First-principles data

Formula  Symmetry  System  Theory  Remark  Result
La₄Cu₄O₄SSe₃  P4mm, tetragonal  uniaxial strain ∥ [110]: -0.8%  DFT (r2SCAN)  -  hole mass (harmonic mean over directions) 0.719 m_e; energy relative to the unstrained cell 0.539 meV/atom; uniaxial stress, positive in tension -1.133 GPa
Mo2WPt6Cu3  Cmmm  +2% biaxial strain in the (001) plane  r2SCAN+SOC  -  density of states within about 0.4 eV of the Fermi level 0.522 states/eV per atom
CuCd₂ScTe₄  Aem2, orthorhombic  -  PET-OMAD-S (machine-learned potential)  -  transverse speed of sound in a polycrystal 1.417 km/s; elastic Debye temperature 150.5 K
WMo2Se2Te4  P-6m2  -  OFR2  -  calculated smallest direct gap 0.593 eV
Ba2Cr4As4N  Pmmm  spins ferromagnetic  DFT (r2SCAN)  -  formation energy -0.72 eV per atom
MgCo₂Zn₃Si₂  P3m1, trigonal  -  PET-OMat-S (machine-learned potential)  -  bulk modulus 112 GPa
ScWMo4  C2/m  -1% uniaxial strain along [001]  PET-MAD-S 1.6 (machine-learned potential)  -  energy relative to the unstrained cell 1.363 meV/atom; uniaxial stress, positive in tension -2.627 GPa
Zn₂GeVAs₄  I4̄2m, tetragonal  in the unit cell of Zn₂GeSiAs₄  DFT (r2SCAN)  -  density of states within about 0.2 eV of the Fermi level 0.139 states/eV per atom; spin polarisation near the Fermi level 71.11 %; largest spin moment on one atom 1.271 μB
Na₂AgTlF₆  R3, rhombohedral  ε_biax = -3% in the (112̄0) plane, all other strains zero  DFT (r2SCAN)  doubtful  hole mass (harmonic mean over directions) 9.128 m_e
LuWN₃  R3c, rhombohedral  -  hybrid DFT (HSE06)  -  calculated band gap 2.58 eV
EuIr2Sb2  I4/mmm  -  DFT-LDA  -  density of states within about 0.2 eV of the Fermi level 0.649 states/eV per atom; spin polarisation near the Fermi level 25.32 %; largest spin moment on one atom 6.743 μB
Ta₃W₃Mo₂  Immm, orthorhombic  uniaxial strain ∥ [001]: -1.2%  EAM (force field)  -  volume 16.4 Å³ per atom
VPt₄  C2/m, monoclinic  in the unit cell of VAu₄  HSE12s  -  calculated band gap 0.00 eV
NbCo₄Ti₅  P4/mmm, tetragonal  at a pressure of 3 GPa  DFT (r2SCAN)  -  lattice constant a 2.966 Å; lattice constant c 15.83 Å; density 6.772 g/cm³; mean distance to the nearest neighbour 2.599 Å; shortest distance from Nb to its first shell of neighbours 2.873 Å; longest distance from Nb to its first shell of neighbours 2.966 Å
Co5Au  Cmmm  -  DFT (r2SCAN)  -  volume 12.0 Å³ per atom
B6NP5  Pmm2  +3% biaxial strain in the (001) plane  DD-RSH-CAM  -  calculated band gap 1.54 eV
ZrV₂N  Cmmm, orthorhombic  at a pressure of 15 GPa  DFT (r2SCAN)  -  calculated band gap 0.00 eV
HfTiPt₃Ni₃  Fmmm, orthorhombic  at a pressure of 3 GPa  DFT (PBEsol)  -  volume 13.5 Å³ per atom
AlB₃N₄  Amm2, orthorhombic  -  hybrid DFT (HSE06)  -  calculated band gap 6.10 eV
Fe2CoPdNi4  P4/mmm  -  DFT-LDA  -  volume 10.8 Å³ per atom
PbCd2ZnSe4  Pm  -  SevenNet-l3i5 (machine-learned potential)  without LO-TO splitting  highest zone-center phonon 188 cm⁻¹
RbKLi₂Cd₂Te₄  C222, orthorhombic  -  MACE-MPA-0 (machine-learned potential)  without LO-TO splitting  highest zone-center phonon 284 cm⁻¹
Cd₃CaO₄  Cmmm, orthorhombic  -  DFT (PBEsol)  -  volume 13.1 Å³ per atom
Sr₃Cd₂O₅  Immm, orthorhombic  -  DFT (r2SCAN)  -  volume 16.2 Å³ per atom
PbCa₂CuSi₂O₈  P3̄m1, trigonal  -  MACE-MPA-0 (machine-learned potential)  without LO-TO splitting  highest zone-center phonon 977 cm⁻¹
HfW₃N₂  P4mm, tetragonal  -  PET-OMat-S (machine-learned potential)  -  formation energy -0.57 eV per atom
BaLi₄Sb₂  R3̄m, rhombohedral  -  MACE-MPA-0 (machine-learned potential)  without LO-TO splitting  highest zone-center phonon 347 cm⁻¹
C₄H₄AlI₃N₂  P1̄, triclinic  in the unit cell of C₄H₄GaI₃N₂  DFT-LDA  doubtful  electron effective mass 4.66 electron masses
Co₄NiAl₃  P4mm, tetragonal  -  MS1  doubtful: it includes the strain energy of another functional's geometry  formation energy -0.37 eV per atom
SrLa2HfO6  R-3  -  SevenNet-l3i5 (machine-learned potential)  -  bulk modulus 95 GPa
TaRh3B  Pm-3m  -  DFT (r2SCAN)  -  density of states within about 0.2 eV of the Fermi level 1.282 states/eV per atom; shear modulus (Hill average) 35.70 GPa; Young's modulus (Hill average) 102.5 GPa; elastic constant C11 415.7 GPa; elastic constant C12 186.8 GPa; elastic constant C44 11.86 GPa
HfZr₂VTe₈  P2/m, monoclinic  -  r2SCAN+rVV10  -  formation energy -0.87 eV per atom